## m-hafnia, Y_{Hf}–Mg_{Hf} center, in its lowest form at each charge
DFT-HSE06 results
remark: the pair may not be bound; not checked against measurements
lowest eigenvalue of the elastic dipole tensor in charge state -3, with the Fermi level at the VBM (positive for lattice expansion): 6.2 eV
intermediate principal value of the elastic dipole tensor (positive = expansive) for charge state -3, Fermi level at the VBM: 7.9 eV
maximum eigenvalue of the elastic dipole tensor Pij for q = -3 and EF = E_VBM (positive = expansive): 22.1 eV

## CH2CNH* on Pt(111)
detailed balance with unit sticking on r2SCAN+rVV10//rev-vdW-DF2 results
remark: the same calculation in rev-vdW-DF2 missed its lab check on binding energies
log10 k_des (s⁻¹) at 200 °C: -6.5
log10 k_des (s⁻¹) at 300 °C: -2.1
log10 k_des (s⁻¹) at 400 °C: 0.9

## InP (F-43m), S on P's site at the P core of the 90° Shockley partial, Burgers vector 1/6⟨112⟩, line along ⟨110⟩, glide plane (111), core structure: glide set, with the double-period reconstruction, one defect per 16.7 Å of line
DFT-r2SCAN results
d_min(S–X) in bulk, X = any neighboring atom, charge state +1: 2.65 angstrom
q_Löwdin(S), bulk, defect charge +1: -0.28 e

## tantalum mononitride (P-6m2), Ge_{Ta} defect, rich limits set by the pure elements or spontaneous vacancies, ignoring other compounds
optB86b-vdW on r2SCAN geometries results
remark: not checked against measurements
heat of solution of bulk germanium at the Ta-rich limit: 4.40 eV
heat of solution of bulk germanium at the N-rich limit: 1.73 eV

## bare monoclinic ZrO2(-111), surface Zr atom (bonded to 6 O, and to Br of the adsorbate; 0.8 Å below the adsorbate-free surface's top heavy atom) beside reacted Br2 (split into Br (on Zr) and Br (on O and Zr)), coverage 0.75 per nm²
HSE06 ΔSCF on r2SCAN+rVV10 geometries results
remark: its lab check passed, but had no case like this; its calibration, in a metal, may not carry over; other products may be lower; less sure for a transition metal in a compound
Zr 3d5/2 BE (vs. E_vac of the adsorbate-free surface, one-point calibration to experiment): 186.65 eV

## nickel (Fm-3m), freestanding [110]-oriented nanowire, 0.46 nm in diameter,, 4 atoms per repeat
DFT-PBEsol results
maximum atomic magnetic moment: 0.85 μ_B
lowest signed atom-resolved magnetic moment (positive along the largest moment): 0.81 μ_B
signed sum of atomic magnetic moments in the 4-atom cell: 3.32 μ_B

## amorphous indium gallium zinc oxide with an atomic ratio of In:Ga:Zn = 10:1:1, In atom (bonded to 6 O; 3.95 Å from the defect) at an O vacancy holding two H (charge 0; as two H on metals; the missing O was bonded to 2 In and 1 Ga; nearest metals In at 1.8 Å, In at 2.1 Å, Ga at 2.9 Å, In at 3.2 Å and In at 3.5 Å)
LAK on r2SCAN geometries results
remark: such values missed their lab check, which had only other elements; a learned potential made the glass
¹¹⁵In quadrupolar coupling constant C_Q: -164 MHz

## diamond (carbon), Fe_{C} defect, charge -1, spin 1/2, about C3v symmetry, nucleus: C with 4 C at 1.49 to 1.55 Å, 2.51 Å from the atom with the most spin, mean of 3 alike
PBEsol on HSE06 geometries results
carbon-13 contact hyperfine coupling: -9.22 MHz
anisotropic ¹³C HFC A_aniso (A∥ = A_iso + 2A_aniso): 0.57 MHz
Voronoi spin population of the atom: 0.006 electrons

## orthorhombic Hf0.5Zr0.5O2 thin film between (111)-oriented TiN electrodes, with 5.6 additional oxygen atoms per square nanometer, O atom (bonded to 2 Hf at 2.11 to 2.33 Å, 1 Zr at 2.21 Å and 1 La at 2.36 Å; bonded to the added La; 4.1 Å into the orthorhombic Hf0.5Zr0.5O2 from the electrode's outer plane that the polarization points away from) at La on Zr's site (2.9 Å into the orthorhombic Hf0.5Zr0.5O2 from the electrode's outer plane that the polarization points away from) in a stack
LAK ΔSCF on r2SCAN geometries results
remark: atoms' shifts narrowly missed their lab check; one small model of the interface; the oxide has a head-to-head domain wall; the shift's zero is unsure by a few tenths of an eV
O 1s core-level shift vs. the average line 3–5.5 Å from the metal in pristine orthorhombic Hf0.5Zr0.5O2: -0.44 eV

## amorphous GaZnO_x (Ga/Zn = 5/1), O atom (bonded to 1 Ga and 2 Zn; to 2 Ga and 1 Zn without the defect; 3.75 Å from the defect) at an O vacancy (charge +2; the missing O was bonded to 2 Ga and 1 Zn; nearest metals Ga at 2.1 Å, Ga at 2.5 Å, Zn at 2.6 Å, Ga at 2.9 Å and Ga at 3.3 Å)
LAK on r2SCAN geometries results
remark: such values missed their lab check; a learned potential made the glass; includes a lasting rearrangement of the glass; the sign means little, as η is near 1
¹⁷O QCC (C_Q): 4.17 MHz

## uncovered (10-10) surface of hexagonal wurtzite-type ZnO, ordered monolayer of the phosphonic acid C11H26NO3P (R-PO(OH)2 → RPO3H* + H*, R = 11-aminoundecyl, H* on a surface anion), 3.98 molecules per nm², 2 per cell
BEEF-vdW on rev-vdW-DF2 geometries results
remark: this kind of calculation missed its lab check; such changes were mostly too negative; a proton has passed between the heads, so the equation gives their average form
ΔΦ (vacuum level shift, no band bending): -0.71 eV

## the intermediate in the aqueous oxidation of the Ge-Si bond of GeH(SiH3)(OH)-SiH3 (a cluster model of SiGe) by ClO⁻, 3 further explicit waters, etchant at 1 mol/L, multistep oxidation; at this point: with the bond whole
ωB97M-V/SMD//B3LYP-D4 results
bond order (Wiberg) of the Ge–Si linkage to the departing fragment: 0.88
IAO net charge q(Ge) of the central atom: 0.41 e
intrinsic atomic orbital (IAO) charge of the departing silicon: 0.56 e

## cubic boron nitride, V_{N}–Be_{B} center, charge +1, spin 1/2, about C3v symmetry, nucleus: B with 4 N at 1.55 to 1.57 Å, 2.57 Å from the atom with the most spin, mean of 3 alike, the lower in isotropic coupling's size of 2 such
PBEsol on HSE06 geometries results
remark: the sign means little, as η is near 1
CQ(¹¹B): 0.31 MHz

## gallium(III) phosphide, H_{i}–O_{P} center, charge +1, spin 1/2, about Cs symmetry, nucleus: P with 4 Ga at 2.33 to 2.36 Å, 2.33 Å from the atom with the most spin, mean of 2 alike
PBEsol on HSE06 geometries results
remark: this charge is never the stable one
Voronoi spin population of the atom: 0.049 electrons

## gallium(III) arsenide, V_{Ga}–N_{As} center, charge -1, C3v symmetry
HSE06 at r2SCAN's lattice results
remark: the ground state's spin is unsure; the cell may be too small
mean N–Ga distance over 3 neighbors of the defect N atom in a 64-site cell with one k-point: 1.922 angstrom

## bare Ru(0001), band of the symmetric Ru-Al stretch of Al bonded to three Ru (one mode per cell) at the reacting site after the step AlMe2* → AlMe* + Me* (earlier: AlMe3 monomer dissociates at its bond to Me), 1.0 nm² cell
DFT-PBEsol results
remark: such values missed their lab check in r2SCAN+rVV10; one Me had left the Al atom beforehand, which the equation doesn't show; the product may have lower forms
ω_harm: 336 cm^-1

## ordered Ga0.75Al0.25P (P-43m), Mo_{Ga} defect, an ordered alloy, with the pure elements as reservoirs
rev-vdW-DF2 with HSE06 band edges results
remark: not checked against measurements
midgap formation energy: 2.65 eV
equilibrium charge state for a mid-gap Fermi level: 0.00 e

## molybdenum (Im-3m), interstitial carbon atom paired with a substitutional phosphorus atom on the molybdenum site, 108-site supercell, 3.54 Å apart, sharing 2 host neighbours, C beside 6 Mo
DFT-r2SCAN results
remark: not checked against measurements; the interaction reaches far, so further shells and periodic images may matter
pair binding energy (positive when binding is favorable): 0.111 eV

## clausthalite (lead(II) selenide), W_{i} defect, with the pure elements as reservoirs
rev-vdW-DF2 with HSE06 band edges results
remark: a lower state may be missing; not checked against measurements
midgap formation energy: 3.89 eV
equilibrium charge state for a mid-gap Fermi level: 4 e

## gaseous MnO2F, name: fluorodioxomanganese
binary-encounter-Bethe (BEB) theory on G0W0 levels//ωB97X-D3(BJ) results
remark: not checked against measurements; a ground state's spin is unsure
total electron-impact ionization cross section at the peak: 7.30 Å²
electron energy at the ionization cross section maximum: 111 eV

## a shorted capacitor of wurtzite Al0.67Sc0.33N (0001) on Mo(110) and under Ti-ended TiN(111), 8 cation planes thick, ordered alloy with zigzag chains of the rarer cation, bcc Mo and rock-salt TiN strained to fit the film, abrupt single-domain model, polarized away from the top interface, planes counted from the interface that the polarization points away from
r2SCAN+rVV10 results
remark: not checked against measurements; the top electrode is strained by up to 5.6%
average Bader charge of the cations in cation plane 1: 2.14 e
average Bader charge of the cations in cation plane 2: 2.23 e
average Bader charge of the cations in cation plane 3: 2.23 e
average Bader charge of the cations in cation plane 4: 2.23 e
average Bader charge of the cations in cation plane 5: 2.22 e
average Bader charge of the cations in cation plane 6: 2.23 e

## Al3Sc (Pm-3m), Ga on Al's site at the coherent twin boundary on (111), a mirror twin, relative to its site in the bulk
r2SCAN (VASP) results
remark: not checked against measurements
E_site at d = 0.0 Å from the fault center (neighbors: 8 Al, 4 Sc): -0.039 eV
E_site at d = 2.3 Å from the fault center (neighbors: 8 Al, 4 Sc): 0.023 eV
E_site at d = 4.7 Å from the fault center (neighbors: 8 Al, 4 Sc): 0.000 eV

## tantalum disilicide (P6_222), Be_{Ta} defect
DFT-r2SCAN results
remark: not checked against measurements
heat of solution of beryllium (references: bulk Be and bulk Ta): 3.67 eV

## H-terminated 4H-SiC(000-1) (one H per top C atom) after adsorption of 1.0 HCl per nm², reaction HCl(g) → HCl(surface, split or whole), 0.98 nm² cell
HSE06//r2SCAN+rVV10 results
remark: r2SCAN+rVV10 missed its lab check on metals; a rebuilt layer, which a real surface needn't reach; on the hexagonally stacked one of this polytype's two terraces
average reaction energy from zero to this coverage: -0.26 eV